HSE06 on r2SCAN geometries gives an O atom (bonded to 1 In, 1 Ga and 2 Zn at 1.86 to 2.44 Å) in amorphous InGaZnO4 (cooled at 270 K/ps) (defect-free, quenched sample 7) (remark: such values missed their lab check; a learned potential made the glass; the sign means little, as η is near 1) a quadrupole coupling C_Q of ¹⁷O of 2.99 MHz.
r2SCAN+rVV10 predicts that one Ne atom in non-crystalline SiO2 with 1 mol of OH per 6 mol of Si (simulation cell Si36O75H6) (at one cell's lowest site, centred 2.92 Å from the nearest atom of the undisturbed glass, closest contact Ne to O 2.94 Å, at rest) (remark: the glass is a bond-switching model) has a Bader charge of Ne of -0.02 e, a largest displacement of an atom of the glass of 0.03 Å and a strain energy of the glass of 0.00 eV.